formula; theory; remark; result; measured
GaAs/Ge heterojunction grown on GaAs(110); HSE06 + spin-orbit coupling; this method failed a lab check: barrier for electrons; electron barrier from the first layer into the second -0.0105 eV; the interface of Ge with GaAs: conduction band offset = 0.27 eV (GaAs's edge is the higher)
BAs(111)B on top of HgF₂(111); r2SCAN+rVV10 with HSE06 band edges; -; "valence offset (film less substrate) 2.06 eV; conduction offset (film less substrate) 1.33 eV"; -